compound, case, functional, remark, result
a free-standing (0001) film of 4 cation layers cut from hexagonal (P-3m1) La2O3, "indexed on a 3.9 × 3.9 × 6.1 Å cell, 2×2 cell, with 1 H2O taken up on each face per 53 Å² cell", one-shot HSE06 on r2SCAN+rVV10 orbitals and geometries, this method missed its lab check; it may have no barrier to the lower form; sensitive to the arrangement of H; only metastable; the k-mesh can miss a band edge, ionisation potential from the bulk valence band maximum averaged over the two faces 5.79 eV
"freestanding Hf0.5Zr0.5O2 membrane with (100) faces and 8 cation layers, derived from the tetragonal P42/nmc polymorph", "indexing cell: 3.6 × 3.6 × 5.2 Å, cation order: alternating Hf/Zr planes, NH3 coverage: 1 per 37 Å² cell on each face", r2SCAN+rVV10, not checked against measurements; it may have no barrier to the lower form; sensitive to the arrangement of H; only metastable; the k-mesh can miss a band edge, ionisation energy (mean of both faces) 5.70 eV; average electron affinity (EA) of the top and bottom surfaces 1.65 eV; calculated E_gap (counting any surface states) 4.05 eV
"a free-standing (111) film of 5 cation layers cut from cubic (fluorite, Fm-3m) CeO2", with 3 × (O replaced by NH) on each face per 51 Å² cell, one-shot HSE06 on r2SCAN+rVV10 orbitals and geometries, this method missed its lab check; sensitive to the arrangement of H; the k-mesh can miss a band edge, ionisation potential from the bulk valence band maximum averaged over the two faces 6.34 eV
"freestanding (011)-oriented HfO2 thin film 12 cation layers thick, cut from the ferroelectric orthorhombic Pca2_1 phase", "uncapped clean surfaces, c-axis polar", r2SCAN+rVV10, the same calculation in HSE06 missed its lab check; it may have no barrier to the lower form; only metastable; the k-mesh can miss a band edge, ionisation energy from the bulk band edge (polarisation's positive face) 4.68 eV
a free-standing (110) film of 12 cation layers cut from anatase (I41/amd) TiO2, with 1 HF taken up on each face per 25 Å² cell, HSE06 on r2SCAN+rVV10 geometries, this method missed its lab check; sensitive to the arrangement of H; the k-mesh can miss a band edge, ionisation potential from the bulk valence band maximum averaged over the two faces 10.07 eV
unsupported 6-cation-layer ZrO2 (001) slab cleaved from the antipolar Pbca phase, "indexed to lattice parameters 10.1, 5.3 and 5.1 Å, clean slab, each 53 Å² surface cell containing 1 O vacancy and 2 Gd on outermost-layer Zr sites", one-shot HSE06 on r2SCAN+rVV10 orbitals and geometries, not checked against measurements; includes a lasting rearrangement of the host; the k-mesh can miss a band edge; 4f levels left out, ionization potential (IP) at the face nearest the dopants 7.52 eV; ionization energy at the surface far from the dopants 7.60 eV; electron affinity Eea of the film face nearer the dopant atoms 2.59 eV; electron affinity (EA) at the face farther from the dopants 2.67 eV; calculated E_gap (counting any surface states) 4.93 eV
"freestanding (011)-oriented ZrO2 thin film 8 cation layers thick, cut from the ferroelectric orthorhombic Pca2_1 phase", "uncapped clean surfaces, c-axis polar", one-shot HSE06 on r2SCAN+rVV10 orbitals and geometries, not checked against measurements; it may have no barrier to the lower form; only metastable; the k-mesh can miss a band edge, ionization potential (IP) on the positive-polarization side 5.49 eV; IE of the P⁻ face 7.20 eV; electron affinity (positive polarization face) 1.50 eV; electron affinity (EA) on the face with negative polarisation charge 3.20 eV; calculated E_gap (counting any surface states) 3.99 eV